First-principles data

W2MoS4Se2, sheet / PW91 (remark: doubtful) / VBM depth below vacuum: 5.88 eV
Ga2TeSe, sheet / PBEsol (remark: doubtful) / VBM depth below vacuum: 5.23 eV